First-principles data

Compound	System	Theory	Remark	Smallest-magnitude principal value of the ¹¹¹Cd hyperfine tensor [MHz]	Middle-magnitude eigenvalue of the ¹¹¹Cd hyperfine tensor A [MHz]	¹¹¹Cd principal hyperfine coupling of largest magnitude [MHz]
c-indium oxide	point defect Cd_In, charge +1, spin 1, on the In site with 6 O at a mean 2.19 Å, about C2 symmetry, nucleus: Cd with 6 O at 2.15 to 2.36 Å, part of the defect, 2.34 Å from the atom with the most spin	HSE06	a lower, rearranged state exists; the isotropic part lacks core polarization	377	393	410